Calculated properties

compound & symmetry & system & theory & remark & result & lab value \\
\hline
ordered In0.8Ga0.2Sb0.8As0.2 & I-4m2, tetragonal & - & MACE-MPA-0 (machine-learned potential) & - & shear modulus (Hill average) 19.43 GPa; Young's modulus (Hill average) 50.90 GPa; elastic constant C11 76.78 GPa; elastic constant C12 20.23 GPa; elastic constant C13 37.02 GPa; elastic constant C33 59.60 GPa & - \\
rock-salt HgS & Fm-3m, cubic & - & HSE06 & doubtful & shear modulus (Hill average) 17.45 GPa; Young's modulus (Hill average) 48.74 GPa; Poisson's ratio (Hill average) 0.397; longitudinal speed of sound in a polycrystal 3.324 km/s; transverse speed of sound in a polycrystal 1.373 km/s; elastic Debye temperature 168.0 K & HgS (cinnabar, P3121): longitudinal speed of sound 2.4 km/s, transverse speed of sound 1.27 km/s; HgS (phase not stated): Debye temperature 152 K (calorimetric, extrapolated to 0 K) \\
Sr2Hf2ZrO8 & C2/m, monoclinic & - & MACE-MPA-0 (machine-learned potential) & - & shear modulus (Hill average) 41.93 GPa; Young's modulus (Hill average) 110.8 GPa; Poisson's ratio (Hill average) 0.321; longitudinal speed of sound in a polycrystal 5.086 km/s; transverse speed of sound in a polycrystal 2.613 km/s; elastic Debye temperature 348.5 K & - \\
ordered In0.75Ga0.25N & I-42m, tetragonal & - & PBEsol & - & shear modulus (Hill average) 62.56 GPa; Young's modulus (Hill average) 164.2 GPa; elastic constant C11 193.1 GPa; elastic constant C12 122.8 GPa; elastic constant C13 123.2 GPa; elastic constant C33 190.1 GPa & - \\
Cu2SrSnSe4 & I-42m & - & PET-MAD-S 1.6 (machine-learned potential) & - & shear modulus (Hill average) 5.75 GPa; Young's modulus (Hill average) 16.32 GPa; elastic constant C11 71.43 GPa; elastic constant C12 63.97 GPa; elastic constant C13 41.58 GPa; elastic constant C33 28.55 GPa & - \\
Fe3Se4 & Fd-3m, cubic & - & SevenNet-0 (machine-learned potential) & not the ground state & shear modulus (Hill average) 25.66 GPa; Young's modulus (Hill average) 64.58 GPa; elastic constant C11 84.62 GPa; elastic constant C12 24.48 GPa; elastic constant C44 23.08 GPa; Poisson's ratio (Hill average) 0.258 & - \\
Cs5AuO2Se & P4/mmm, tetragonal & - & MACE-MPA-0 (machine-learned potential) & - & shear modulus (Hill average) 8.23 GPa; Young's modulus (Hill average) 21.26 GPa; elastic constant C11 31.76 GPa; elastic constant C12 9.22 GPa; elastic constant C13 8.09 GPa; elastic constant C33 39.93 GPa & - \\
ordered BaZnSe1.5S0.5 & C2/m, monoclinic & - & PET-OMat-S+D3(BJ) (machine-learned potential) & - & shear modulus (Hill average) 12.82 GPa; Young's modulus (Hill average) 33.08 GPa; highest zone-centre vibration of the computed cell 282.0 cm⁻¹; energy relative to the Pm order 1.268 meV/atom; Poisson's ratio (Hill average) 0.290; longitudinal speed of sound in a polycrystal 3.248 km/s & - \\
Hf2Co & I4/mcm, tetragonal & lattice parameters set to Ta2Co values & SevenNet-0 (machine-learned potential) & - & shear modulus (Hill average) 29.76 GPa; Young's modulus (Hill average) 85.22 GPa; elastic constant C11 246.6 GPa; elastic constant C12 182.2 GPa; elastic constant C13 184.0 GPa; elastic constant C33 280.4 GPa & - \\
SiTe & Cmc21 & started as Cmc21 & LDA & - & shear modulus (Hill average) 21.21 GPa; Young's modulus (Hill average) 52.47 GPa; Poisson's ratio (Hill average) 0.237 & - \\
IrCu2Al4 & Cmmm & - & HSE06 & doubtful: the k-mesh, or the interpolation on it, may be too coarse & shear modulus (Hill average) 90.29 GPa; Young's modulus (Hill average) 223.9 GPa & - \\
ordered Sr2Zn0.5Cd0.5Sn2OS6 & P-4, tetragonal & - & PBEsol & - & shear modulus (Hill average) 19.24 GPa; Young's modulus (Hill average) 50.22 GPa; elastic constant C11 69.79 GPa; elastic constant C12 34.93 GPa; elastic constant C13 24.68 GPa & - \\